First-principles data

HSE06 run on SnGe5SSe5 [Pm] finished: calculated largest energy gap near the Fermi level = 0.429 eV, calculated electronic gap between occupied and empty levels = 0.429 eV
PBEsol run on BaNiO3 [P63mc] finished: heat of formation = -1.78 eV per atom
r2SCAN run on Nb4AuSiC2 [P-6m2] finished: calculated band-gap energy = 0.00 eV
r2SCAN run on Zr2NiSi3 [Fmmm], neutral vacant Zr site (Va_Zr) (next to 2 Ni and 10 Si), 24-atom supercell, referenced to the pure elements finished: formation energy E_f = 3.94 eV
EAM (force field) run on TaWMo2 [P4/mmm] finished: Voigt–Reuss–Hill shear modulus = 111.7 GPa, aggregate Young's modulus Y (VRH) = 293.0 GPa, C11 = 399.4 GPa, C12 = 187.6 GPa, C13 = 188.1 GPa, C33 = 401.1 GPa
PBEsol run on Y5AuTe4, (001)-oriented slab, slab thickness of about 9 Å, indexed in the ordered cell, Y atoms nearest the surface replaced with Gd finished: ⟨dNN⟩ = 2.929 Å, thickness d from the bottommost to the topmost atom = 6.479 Å, dNN between a substituted site and the rest of the film = 2.750 Å
PBEsol run on Mg2Ir5GaB2 [P4/mbm], Zn substitutional on Ga (Zn_Ga), on 1 of 4 sublattice sites finished: mean density of states in a window of roughly ±0.4 eV centred on EF = 0.328 states/eV per atom
PBEsol run on InGaCrAlO6 [R3] finished: Voigt–Reuss–Hill shear modulus = 101.7 GPa, aggregate Young's modulus Y (VRH) = 262.3 GPa, C11 = 375.9 GPa, C12 = 167.0 GPa, C13 = 129.9 GPa, C33 = 292.3 GPa
PET-OMat-S (machine-learned potential) run on Sc4TiAs5 [I4/m] finished: compression modulus = 90 GPa
HISS run on Hf2VS6 [R-3], 2D sheet, 1 ML finished: largest on-site spin moment = 1.067 Bohr magnetons
r2SCAN run on CaZnAs [C2/m], (001) surface, 12.7 Å film finished: valence band maximum below the vacuum level = 3.25 eV
HSE06 run on La2Sn5 [P2/m] finished: mean density of states in a window of roughly ±0.4 eV centred on EF = 0.392 states/eV per atom